Crystal & Symmetry & System & Theory & Remark & Result & observed \\
\hline
ScAu$_2$Al & Fm-3m & - & GGA-PBEsol & - & E$_{form}$ -0.74 eV/atom & - \\
delafossite CuInO$_2$ & R-3m & +1.2% shear, axes [11-20] and [1-100] & r²SCAN & - & lowest optical-branch frequency at the BZ center (negative for an imaginary mode) 127.4 cm⁻¹ & - \\
Ti$_4$Bi$_2$Sb$_5$As & Amm2 & (010)-plane biaxial strain: +1.2% & LDA & - & V/N 21.1 Å3/atom & - \\
TaRh$_5$ & Cmmm & - & r2SCAN+SOC & - & DOS near E$_F$ (about ±0.2 eV) 0.749 states/eV per atom & - \\
CdZn$_3$S$_3$Te & Cm & - & WC & - & calculated min. direct gap 0.317 eV & - \\
Mg$_2$GaPN$_4$ & Pmn2$_1$ & (001) biaxial strain, ε$_∥$ = +1.6%, ε$_⊥$ = 0 & GGA-PBEsol & - & ε(0) 9.8 & - \\
LiGaSeS & I212121 & - & HISS+SOC & - & V/N 21.3 Å3/atom & - \\
Cd$_2$SiO$_4$ & Pbam & - & HSE06 & - & V/N 10.7 Å3/atom & - \\
Ta$_3$HfW$_2$ & P4/mmm & - & HSE06 & without LO-TO splitting & ω$_{max}$(Γ) 191 cm⁻¹ & - \\
CaCu$_2$In & Fm-3m & - & HISS+SOC & - & calculated E$_g$ 0.00 eV & - \\
Ru$_2$HfSi & P4/mmm & - & r²SCAN & - & density ρ 11.71 g/cm³; mean nearest-neighbour (NN) spacing 2.662 Å; Si–neighbour distance averaged over the 8 closest atoms 2.662 Å; Hf–neighbour distance averaged over the 8 closest atoms 2.662 Å & - \\
CoNiTe2O2 & P4mm & +2.4% biaxial strain in the (001) plane, other dimensions held & GGA-PBEsol & - & magnetization M 0.14 μ_B/atom & - \\
RbNa$_2$SbO$_4$ & I-42m & (001) biaxial strain, ε$_∥$ = +3%, ε$_⊥$ = 0 & r2SCAN+D3(BJ) & - & calculated min. direct gap 3.322 eV & - \\
La2FeZnO6 & R-3 & at 5 GPa & r²SCAN & doubtful & V/N 11.6 Å3/atom & - \\
SrZn$_5$ & P6/mmm & at the lattice parameters of SrPt$_5$ & vdW-DF-cx & - & DOS near E$_F$ (about ±0.2 eV) 0.370 states/eV per atom & - \\
ScHfTi$_2$P$_2$ & I4mm & - & PET-MAD-S 1.6 (machine-learned potential) & - & V/N 16.1 Å3/atom & - \\
CdSnSb2 & I-42d & +1.2% biaxial strain in the (100) plane & PET-MAD-S 1.6+D3(BJ) (machine-learned potential) & - & lowest optical-branch frequency at the BZ center (negative for an imaginary mode) 39.95 cm⁻¹ & - \\
HgZnSTe & I212121 & +1.5% uniaxial strain along [001], other dimensions held & HSE06 & - & calculated E$_g$ 1.12 eV & - \\
MgCdSeS & Cc & - & r2SCAN+D4 & - & average ε$_∞$ 4.835; n$_{avg}$ (long-wavelength limit, mean over directions) 2.199 & - \\
Co3N & P6322 & +0.75% uniaxial strain along [0001] & PBEsol+DMFT & - & maximum long-time d-shell magnetic moment in the paramagnetic phase 0.562 μB; max. instantaneous d moment 1.575 μB; QP mass enhancement 2.160 & - \\
Sc2CF2 & R-3m & - & HISS & - & calculated min. direct gap 2.810 eV & - \\
ZnCdS$_2$ & I-42d & - & r²SCAN & - & density ρ 4.511 g/cm³; mean nearest-neighbour (NN) spacing 2.391 Å; a 5.661 Å; c 11.12 Å; mean distance between the zinc site and the 4 closest atoms 2.341 Å & - \\
NaRb$_2$TlCl$_6$ & R-3 & - & HSE06 & - & calculated E$_g$ 3.30 eV & - \\
GeSb$_2$Te$_4$ & R3m & - & r2SCAN+rVV10 & - & a 4.222 Å; c 42.88 Å; density ρ 6.222 g/cm³; mean nearest-neighbour (NN) spacing 2.962 Å; minimum first-shell distance around Ge 2.813 Å; longest center-to-vertex distance in the Ge coordination polyhedron 2.813 Å & GeSb2Te4 (stable, layered, R-3m): density = 6.467 g/cm³ (calculated from lattice parameters) \\